DFT results

CaY2Pd2 (No. 127) by DFT-r2SCAN -> mean Bader charge (Ca) 1.08 e, mean Bader charge (Y) 1.50 e, mean Bader charge (Pd) -2.04 e
La2Zn5Ge3 (No. 72) by DFT-r2SCAN -> mean Bader charge (La) 1.50 e, mean Bader charge (Zn) -0.09 e, mean Bader charge (Ge) -0.86 e